| Formula | Case | Theory | Remark | Stable charge across the gap of monolayer WSe2 [e] |
|---|---|---|---|---|
| an O dangling bond (backed by one Hf) near the interface of amorphous HfO2 on monolayer WSe2 | 1.3 Å into the amorphous HfO2 from interface 1 | TASK | one site in one model; shallow levels aren't counted | -1 |